Calculated properties

compound, symmetry, system, method, remark, computed widest DOS gap near the Fermi level EF [eV]
BaPbTi2O6, Amm2, "neutral Ti vacancy, 30-atom cell", ωB97X, doubtful, 5.798